Computed values

HSE06@PBE gives an isolated sheet of rhombohedral Bi$_2$Se$_3$ (1L) an ionization potential (IP) of 6.27 eV.
LDA predicts that cubic perovskite SrTiO$_3$ has a static dielectric constant κ of 602.8. In the lab, it shows a static permittivity of 300 (cubic).
SCAN gives the (100) surface of Ga3P2As (I-4m2) (7.8 Å film) a CBM depth below vacuum of 4.09 eV.
PBEsol gives the point defect Va$_\text{C}$ (q = 0) in Ti$_3$C$_2$Si MAX phase (48-atom simulation cell) an avg. 1NN radial relaxation around the defect (+ outward, − inward) of 0.058 Å and a largest atomic shift in the host crystal of 0.067 Å.